{"compound": "ordered SrTe0.5S0.5", "space_group": "P4/mmm, No. 123", "method": "PBEsol+D3(BJ)", "volume [Å³ per atom]": 30.4}
{"compound": "SnRu2U2", "space_group": "P4/mbm, No. 127", "method": "r2SCAN meta-GGA", "volume [Å³ per atom]": 19.6}